Simulation summary

With HSE06+D3, we obtain for Br4InOTa (space group C2, monoclinic) a computed bandgap energy of 1.43 eV.
Calculations on CsMnO4Te (space group C2/m, monoclinic) with PBE+U yield a computed bandgap energy of 2.23 eV.
Calculations on Bi4Br5Li (space group Cm, monoclinic) with HSEsol yield a computed bandgap energy of 1.00 eV.
With HSE06, we obtain for F6Pb2Zn (space group Aea2, orthorhombic) a computed bandgap energy of 5.97 eV.